Computed values

Q: What does hybrid DFT (HSE06) give for Y on La's site next to Y on La's site in hexagonal La2O3 in P-3m1 (charge -1, spin 1/2, about C1 symmetry, nucleus: La with 7 O at 2.31 to 2.77 Å, 6.65 Å from the atom with the most spin) (remark: the defect's images may have set the spin's place; the isotropic part lacks core polarization)?
A: The smallest-magnitude principal value of the ¹³⁹La hyperfine tensor is 14.5 MHz, the intermediate-magnitude principal value of the ¹³⁹La hyperfine tensor is 15.1 MHz and the eigenvalue of the ¹³⁹La hyperfine interaction tensor with the largest absolute value is 15.6 MHz.